Simulation summary

Compound & Space group & Theory & Remark & Formation energy from the elements [eV/atom] \\
\hline
VAu & P4/nmm & DFT (LDA) & doubtful & -0.02 \\
Ba1 O8 Pd1 V2 & #147 & r2SCAN+D3(BJ)-ATM & - & -2.23 \\